| Compound | Symmetry | Case | Theory | Result |
|---|---|---|---|---|
| Na6P4O10·4H2O | P-1, no. 2 | - | r2SCAN+rVV10 | crystal density 2.33 g/cm3; decomposition energy ΔEd (compound minus competing phases) 72 meV per atom; cohesive energy (E_coh) 4.28 eV atom⁻¹ |
| LiBa3Sc2GaAs2O5 | I-4m2, no. 119 | light: sun, lifetime: 1, gap: HSE06, bands: semilocal | AMSET (on r2SCAN's bands) | electron mobility in the cell 45.0 cm²/Vs; hole mobility in the cell 18.2 cm²/Vs |